First-principles data

TaWRu2 in Pmmm by r²SCAN → DOS within ~0.2 eV of EF 1.044 states/eV per atom, mean magnitude of the group velocity on the Fermi surface 4.358 10⁵ m/s
Cr4NbC5 in No. 166 by MS2 → DOS within ~0.2 eV of EF 0.392 states/eV per atom, spin polarization near the Fermi level 33.98 %, maximum local spin moment 2.003 Bohr magnetons
Ir4GeSi3 in No. 6 by LAK → DOS within ~0.2 eV of EF 0.440 states/eV per atom
Mn5FeSn2 in Amm2, +2.4% biaxial strain in the (010) plane by LDA → DOS within ~0.2 eV of EF 1.243 states/eV per atom, spin polarization near the Fermi level -2.92 %, maximum local spin moment 2.478 Bohr magnetons